Calculations on monoclinic Ba2CaCuV2F14 (C2/c, no. 15) with r²SCAN+U yield a single-crystal elastic constant C46 of -1.8 GPa.